[rSCAN] Co3Se4 (C2/m), (001) surface, 10.6 Å film: DOS within ~0.2 eV of E_F = 0.556 states/eV per atom, spin polarisation of the electronic states near the Fermi level = -1.69 %, largest single-site spin moment (m_max) = 1.354 μ_B
[r2SCAN meta-GGA] PtNiGe₂ (Pmc2₁, #26), (1 1 0) face, film thickness 12.4 Å: DOS within ~0.2 eV of E_F = 0.305 states/eV per atom
[LDA (VWN)] niobium diselenide (P6₃/mmc, #194), isolated sheet, 2 monolayers: DOS within ~0.2 eV of E_F = 0.897 states/eV per atom
[DFT (PBEsol)] CrNi3 (I4/mmm), (100) surface, 3.5 Å film (remark: not the ground state): DOS within ~0.2 eV of E_F = 1.436 states/eV per atom, spin polarisation of the electronic states near the Fermi level = 48.57 %, largest single-site spin moment (m_max) = 2.394 μ_B
[WC] ordered NiGe₀.₅Si₀.₅ (Pmn2₁, #31), (0 1 0) face, film thickness 10.7 Å: DOS within ~0.2 eV of E_F = 0.451 states/eV per atom
[r2SCAN meta-GGA] CoPdNi (P3m1, #156), (112̄0) face, film thickness 6.5 Å: DOS within ~0.2 eV of E_F = 0.735 states/eV per atom, spin polarisation of the electronic states near the Fermi level = -63.37 %, largest single-site spin moment (m_max) = 2.170 μ_B
[DFT (PBEsol)] bismuth ferrite (R3c, #161) (remark: not the ground state): DOS within ~0.2 eV of E_F = 0.587 states/eV per atom, spin polarisation of the electronic states near the Fermi level = -63.68 %, largest single-site spin moment (m_max) = 2.598 μ_B; vs experiment: ordered moment 3.75 μB (R3c, for Fe)
[DFT (PBE)] Ru₂IrNi₂Al₅ (P4mm, #99): DOS within ~0.2 eV of E_F = 0.443 states/eV per atom
[DFT (PBE)] AgAl (P2/m, #10): DOS within ~0.2 eV of E_F = 0.333 states/eV per atom
[DFT (PBEsol)] CoCuAl (F4̄3m, #216), (1 1 0) face, film thickness 7.7 Å: DOS within ~0.2 eV of E_F = 0.805 states/eV per atom, spin polarisation of the electronic states near the Fermi level = -64.85 %, largest single-site spin moment (m_max) = 1.667 μ_B
[DFT (PBE)] NbWMo2 (Cmmm), (010) surface, 6.7 Å film: DOS within ~0.2 eV of E_F = 0.986 states/eV per atom
[DFT (PBE)] niobium nitride, film, in (101̄0) orientation,, about 8 Å thick, with zirconium in place of the outermost niobium: DOS within ~0.2 eV of E_F = 0.414 states/eV per atom